Computed values

With r2SCAN, we obtain for an O atom (bonded to 4 In; 3.38 Å from the defect) at an O vacancy with one H 2.5 Å away (charge -1; as H on metal; the missing O was bonded to 3 In; the metals nearest to the vacant site are In at 1.7 Å, In at 2.0 Å, In at 2.5 Å, In at 3.3 Å and In at 4.0 Å) in amorphous In2O3 (remark: such values missed their lab check; a learned potential made the glass; it may ionize in a larger cell; metals trap two of the electrons, and in HSE06 such forms are almost never as stable as charge +1) a ¹⁷O C_Q of 2.46 MHz and an asymmetry parameter of the nuclear quadrupole interaction of 0.19. With HSE06, we obtain for a Ca dopant on a Hf site in monoclinic HfO2 (charge -1, spin 1/2, about C1 symmetry, nucleus: Hf with 7 O at 2.04 to 2.22 Å, 2.2 Å from the atom with the most spin) (remark: this charge is never the stable one; the isotropic part lacks core polarization) a principal component of A(¹⁷⁷Hf) with the smallest absolute value of -14.8 MHz, an intermediate-magnitude principal value of the ¹⁷⁷Hf hyperfine tensor of -15.7 MHz and a largest-magnitude principal value of the ¹⁷⁷Hf hyperfine tensor of -17.3 MHz. Calculations on an O vacancy near the interface of monoclinic HfO2(001) on amorphous SiO2 (0.8 Å into the monoclinic HfO2 from interface 2) with TASK (remark: one site in one model; one charge is only metastable; the same calculation in HSE06 missed its lab check) yield an ε(-1/-2) − E_VBM (monoclinic HfO2) of 5.53 eV. With r2SCAN+rVV10, we obtain for a shorted FeCAP made of (001)-oriented Pca21 Hf0.5Zr0.5O2 and (100)-oriented, oxygen-terminated RuO2 electrodes (8 cation planes thick, ordered alloy, rutile RuO2 strained to fit the film, abrupt single-domain model, polarization counted from cubic fluorite, with 1/2 O added and 1/2 H added for each outermost cation at its top interface, polarized away from the top interface, planes counted from the interface that the polarization points away from) (remark: not checked against measurements; the film became distorted at an interface) a local density of states at the Fermi energy in cation plane 7 of 0.0026 per eV per cation and a local density of states at the Fermi energy in cation plane 8 of 0.051 per eV per cation. With rev-vdW-DF2//r2SCAN+rVV10, we obtain for a neutral Te atom on As's site in (111)A-oriented GaAs with a clean 2×2 surface (1.66 nm² cell) (remark: r2SCAN+rVV10 missed its lab check; may include the trapping of the dopant's carrier) a layer-6-to-layer-2 fourfold-site segregation energy, negative if favourable of -0.18 eV, an E_seg(L6→L2, threefold), negative for favourable segregation of -0.38 eV and a segregation energy from the sixth to the fourth atomic layer, negative if favourable of -0.15 eV. With HSE06, we obtain for O interstitial near the interface between Al2O3 and Ga-terminated GaAs(001) (2.4 Å into the GaAs from interface 2, the lower cation-terminated (001) face of GaAs against Al2O3, bonded to 1 As + 1 Ga at charge 0, bonded to 4 Ga at charge -2, Fermi level at the VBM of GaAs, against O2 molecules) (remark: one site in one model; not checked against measurements) a defect formation energy in charge state 0 of -1.39 eV. With rev-vdW-DF2, we obtain for the band of the wag of CH2 bonded to C and Si (mixed with the rock of CH3 bonded to C; one mode per cell) at the reacting site after the step O-H* + Si(nPr)Cl3 → O-Si(nPr)Cl2* + HCl on α-cristobalite SiO2(101) with 4.9 single silanols per nm² (1.6 nm² cell) (remark: not checked against measurements; the product may have lower forms) an infrared intensity per cell for polarization perpendicular to the surface of 3.0 km/mol. With LAK on r2SCAN geometries, we obtain for an O atom (bonded to 2 Ga and 1 Zn; 2.45 Å from the defect) at an O vacancy holding two H (charge 0; as two H on metals; the missing O was bonded to 2 Ga and 1 Zn; nearest metals Zn at 1.7 Å, Ga at 1.9 Å, Ga at 2.1 Å, Ga at 3.1 Å and Zn at 3.3 Å) in amorphous In-Ga-Zn oxide (In:Ga:Zn = 1:2:1) (remark: such values missed their lab check; a learned potential made the glass) a ¹⁷O C_Q of -4.56 MHz. With DD-PBE0 on HSE06 geometries, we obtain for Ir on Al's site in alpha-Al2O3 [R-3c] (charge -3, spin 1/2, about C1 symmetry, nucleus: O with 4 Al at 1.84 to 2.02 Å, 2.76 Å from the atom with the most spin) (remark: this charge is never the stable one) an a_iso(¹⁷O) of -77.9 MHz, an axial component of the ¹⁷O hyperfine tensor, (A∥ − A_iso)/2 of -9.32 MHz, an eQV_zz/h at the ¹⁷O nucleus of 2.31 MHz and an atomic spin population (Voronoi partitioning) of 0.079 electrons. With optB88-vdW//rev-vdW-DF2, we obtain for the reaction Si3H8* → SiH3SiH2* + SiH3* on Si-terminated PtSi(011) (axes b < a < c) precovered with 3.8 CH2CHCH2 per nm² (1.58 nm² cell) (remark: the same calculation in rev-vdW-DF2 missed its lab check on clean surfaces' barriers; the layer rearranges into a higher form than its reference, and a lower one may exist; a lower path, on which other bonds change too, may exist) a barrier height from the adsorbed reactant to the transition state of 2.19 eV, an activation energy of the reverse reaction from the separately adsorbed products of 3.21 eV and an E_a,app (from the gas-phase reactant) of 1.54 eV. With LAK on r2SCAN geometries, we obtain for a Zn atom (bonded to 4 O and 1 H; to 5 O without the defect; 1.93 Å from the defect) at an O vacancy holding two H (charge 0; as two H on metals; the missing O was bonded to 2 Ga and 2 Zn; nearest metals Zn at 1.9 Å, Ga at 2.0 Å, Ga at 2.1 Å, Zn at 2.4 Å and Zn at 3.4 Å) in a-InGaZnO (In:Ga:Zn = 1:3:2) (remark: such values missed their lab check; a learned potential made the glass) a ⁶⁷Zn NQCC (C_Q) of -13.3 MHz. With rev-vdW-DF2, we obtain for the elementary step cyclo[CH(SiI)CHCHCHCH]* → cyclo[CH(Si)CHCHCHCH]* + I* on Si-terminated C49 TiSi2(021), axes a < c < b (remark: not checked against measurements) a reaction energy at infinite separation of the adsorbed species of -0.46 eV. With r2SCAN+rVV10, we obtain for S-adsorbed Mo(211) (θ = 2.1 S/nm², initially adsorbate-free surface) (0.97 nm² cell) (remark: r2SCAN+rVV10's magnetism here may be an artefact) a number of broken back bonds per cell of 0. Calculations on a Ge vacancy near the interface of HfO2 on Ge(001) (7.5 Å into the Ge from interface 1, the upper (001) face of Ge against HfO2, at a site bonded to 4 Ge) with TASK (remark: one site in one model; one charge is only metastable; includes a wider rearrangement of the stack; a nearby site is lower; a lower state of another sort isn't counted; the same calculation in HSE06 missed its lab check) yield a +1/0 trap level above the germanium valence band edge of -0.38 eV. Calculations on the gas-phase reaction ReMe(CO)5 → ReMe(CO)4 + CO with a collision-limit estimate on r2SCAN-D4//PBE0-D3(BJ) (remark: not checked against measurements) yield an upper-limit estimate of log10(k_∞ / s⁻¹) at T = 200 °C of -0.1, an upper-limit estimate of log10(k_∞ / s⁻¹) at T = 300 °C of 3.1 and an upper-limit estimate of log10(k_∞ / s⁻¹) at T = 400 °C of 5.4. With r2SCAN, we obtain for an interstitial Cl atom in V [Im-3m, No. 229] (most stable site, Cl next to 6 V) (remark: run without spin, though r2SCAN would give the crystal moments; rough, from a coarse k-mesh) a trace of the relaxation volume tensor of 17.1 Å³. Calculations on the reaction Cu(Me-amd)* → Cu(CH3NC(CH3)NCH2)* + H* on Al-terminated θ-CuAl2(001) precovered with 16.4 H per nm² (1.46 nm² cell, Me-amd: N,N'-dimethylacetamidinate) with optB88-vdW//rev-vdW-DF2 (remark: the same calculation in rev-vdW-DF2 missed its lab check on clean surfaces' barriers; the barrier may be too high, as the path starts above the reactants' lowest state; the surface itself rearranges; the layer rearranges into a higher form than its reference, and a lower one may exist; the search may have missed a lower arrangement of the layer; may include a further rebuilding of the surface) yield an E_a,app (from the gas-phase reactant) of -3.16 eV and a transition-state destabilisation relative to the clean surface, both energies referenced to the gas (positive = less stable) of 0.69 eV. Calculations on Ag diffusion along the coincidence interface of Cu(111) with Ta-terminated trigonal Ta2N(0001) (matched at 13:9 surface cells, rotated by 13.9°, Ta2N strained by -1.2% and -1.2%) with PBEsol (remark: the same calculation in r2SCAN missed its lab check; an idealized interface) yield a migration barrier of the Ag_Cu–V_Cu complex in the [-101] direction of 1.48 eV and a migration barrier of the Ag_Cu–V_Cu complex in the [1-21] direction of 1.48 eV. Calculations on an isolated Mo atom dissolved in sp²-bonded a-BN (mean over cells' lowest sites) with HSE06 on r2SCAN geometries (remark: not checked against measurements; the glass is a bond-switching model) yield a (+1/+2) double donor level above the valence band of 1.32 eV and a (0/+1) donor level above the valence band of 2.04 eV. With PBEsol (partly with r2SCAN force constants) + T-matrix and Boltzmann transport, we obtain for an interstitial Ni atom in 4H-SiC (4H polytype, charge +1, 1 unpaired electron, no free-carrier scattering, 1e20 defects/cm³) (remark: the same calculation in r2SCAN missed its lab check on dopants that give free carriers; the defect's scattering is probably a little low; leaves out scattering by the defect's spin or reorientation; rough, as its electronic state depends on the k-points; sensitive to a small gap between the defect's levels) a mean defect scattering rate of 2 THz phonons of 0.65 ns⁻¹, a mean defect scattering rate of 3 THz phonons of 7.8 ns⁻¹, a mean defect scattering rate of 4 THz phonons of 270 ns⁻¹, a mean defect scattering rate of 6 THz phonons of 120 ns⁻¹, a mean defect scattering rate of 8 THz phonons of 83 ns⁻¹ and a mean defect scattering rate of 12 THz phonons of 69 ns⁻¹. With LAK on r2SCAN geometries, we obtain for an O atom (bonded to 3 In and 1 Ga; 2.90 Å from the defect) at an O vacancy holding two H (charge 0; as two H on metals; the missing O was bonded to 1 In and 2 Ga; nearest metals Ga at 2.0 Å, Ga at 2.1 Å, In at 2.4 Å, In at 2.9 Å and Ga at 3.6 Å) in a-InGaO (In:Ga = 2:1) (remark: such values missed their lab check; a learned potential made the glass; the sign means little, as η is near 1) a ¹⁷O C_Q of 3.15 MHz. Calculations on the elementary step H2O* → OH* + H* on the Rh(111) surface precovered by 2.5 Me-amd nm⁻² (1.57 nm² cell, Me-amd: N,N'-dimethylacetamidinate) with RPBE//rev-vdW-DF2 (remark: any barrier to entering the layer is left out) yield an E_a,app (from the gas-phase reactant) of 1.09 eV. Calculations on the aqueous cleavage of the In-P bond of In(OH)2(H2O)-PH2 (a cluster model of InP) by water (3 further explicit waters, in pure water, hydrolysis) with DLPNO-CCSD(T)/CBS//B3LYP-D4 plus ωB97M-V/SMD solvation (remark: this method missed its lab check; the metal has fewer neighbors than in many solids, so may react far more easily than its film; the metal may hold too few waters; ωB97M-V's barriers on metals are below measured ones) yield a log10(k_Eyring/s⁻¹) per bond at 25 °C in pure water of -3.7. With r2SCAN+rVV10, we obtain for the etch step *TiCl3 + HCl(g) → *TiCl3-Cl + H (on 1 Cl) (HCl splitting its H-Cl bond; once the site has reacted with 3 HCl) on bare anatase TiO2(001) (1.28 nm² cell) (remark: not checked against measurements; a barrierless path may exist; a higher saddle may lie on the way; the saddle covers only a later part of the step; the surface is metastable, as it has a lower form) an energy barrier from the adsorbed state of 0.10 eV, an energy of the TS referenced to the separated reactants of -0.37 eV and a max_(i<j) (E_j − E_i) along the reaction path of 0.10 eV. With RPBE on rescaled r2SCAN geometries, we obtain for P bound to the Pt vacancy in PtAl2 [Fm-3m, No. 225] (P next to 8 Al, including the vacancy's formation, P taken from P2 gas, removed Pt referred to the pure element) (remark: not checked against measurements) a dissolution energy neglecting zero-point vibrations of 0.57 eV and a solution energy including r2SCAN zero-point energy of 0.59 eV. Calculations on gaseous Se(iPr)2 (name: diisopropylselenium) with G0W0@ωB97X-D3(BJ)//ωB97X-D3(BJ) yield an ionization energy of occupied level 1, counted from the highest, degenerate levels grouped of 8.0 eV, an ionization energy of occupied level 2, counted from the highest, degenerate levels grouped of 10.2 eV, an ionization energy of occupied level 3, counted from the highest, degenerate levels grouped of 10.8 eV, an ionization energy of occupied level 4, counted from the highest, degenerate levels grouped of 12.5 eV, an ionization energy of occupied level 5, counted from the highest, degenerate levels grouped of 12.6 eV and an ionization energy of occupied level 6, counted from the highest, degenerate levels grouped of 13.9 eV. With r2SCAN+rVV10, we obtain for polar o-HfO2 co-doped on the cation sublattice with Si (3.12%) and Ce (3.12%) (stress-free, one quasi-random Hf30SiCeO64 cell, uniform polarization reversal with the polar and spacer layers swapping roles) an average displacement of the anions with respect to the cations of 0.515 Å and a mean effective charge of an anion over its switching displacement of -1.93 e. Calculations on Sr/Zr co-doped CaTiO3 perovskite (6 Sr replacing Ca and 6 Zr replacing Ti per 8 f.u.) (one quasi-random cell, stress-free, space group P1) with HSE06 on r2SCAN+rVV10 geometries (remark: not checked against measurements) yield a theoretical bandgap energy of 4.7 eV. Calculations on an N atom (bonded to 2 H and C, and to La of the surface; donating 2 H bonds to O) of intact adsorbed aniline on hydroxylated (0001) slab of hexagonal La2O3 (OH coverage: 10.0 nm⁻²) (coverage 0.83 per nm²) with PBEsol ΔSCF on r2SCAN+rVV10 geometries (remark: not checked against measurements; one of several forms of this termination; the surface is metastable, as it has a lower form; a bond of the surface opens; a little less sure, as it converged slowly) yield a N 1s XPS chemical shift vs. N bonded to 2 H and C in gas-phase aniline (C6H5NH2) of -2.08 eV. Calculations on near-interface Al_In plus F in an a-HfO2/a-In2O3 stack (0.3 Å into the amorphous In2O3 from interface 1) with HSE06 (remark: one site in one model; its depth differs with its charge) yield a net spin moment of the cell at charge 0 of 1 Bohr magnetons and a highest Hirshfeld atomic spin density, on O, q = 0 of 0.47 Bohr magnetons. Calculations on the reaction intermediate for cleavage of the Ge–Se bond in GeH2(OH)-SeGeH3 (GeSe cluster model) by HF in aqueous solution (3 further explicit waters, etchant at 1 mol/L, associative path; at this point: adduct) with ωB97M-V/SMD//B3LYP-D4 yield a Ge-Se WBO (bond to leaving group) of 0.66, an intrinsic atomic orbital partial charge on the central germanium atom of 0.98 e, an IAO charge q(Se) of the leaving atom of -0.59 e and a Wiberg bond order of the new Ge–F bond of 0.36. With r2SCAN ΔSCF on HSE06 geometries, we obtain for an In atom (bonded to 5 O at 2.06 to 2.23 Å; 3.0 Å from the defect's centre; 0.3 Å into the amorphous InGaZnO4 from the interface) at an O vacancy with added 2 H (charge +4; 0.2 Å into the amorphous SiO2 from the interface) in a stack of a-SiO2 on a-InGaZnO4 (model 2) (remark: atoms' shifts narrowly missed their lab check; one small model of the interface; atoms move off their sites; the passivant doesn't stay bonded at the defect; a final state kept from drawing electrons into an empty level) a ΔBE(In 3d) vs. the interior mean of defect-free amorphous InGaZnO4 of 1.86 eV.